First-principles data

According to transition-state theory on ωB97M-V//r2SCAN+rVV10, the reaction O-H* + HfCp2Me2 → O-Hf(C5H5)2Me* + CH4 (HfCp2Me2 = bis(cyclopentadienyl)dimethylhafnium) on amorphous TiO2 with 4.1×10¹⁴ OH/cm² (A = 1.46 nm², P = 10 Pa) (remark: not checked against measurements; one patch of a glass that a learned potential made) has an Arrhenius activation energy for product desorption into the gas phase at 250 °C of 0.19 eV and a log10 of the desorption rate constant of the gaseous product in s⁻¹ at 250 °C of 11.2.
According to RPBE//rev-vdW-DF2, the BH3 + F → BH2 + HF reaction with all species adsorbed on Mo(321) has an activation energy Ea (reference: reactants adsorbed separately) of 1.73 eV.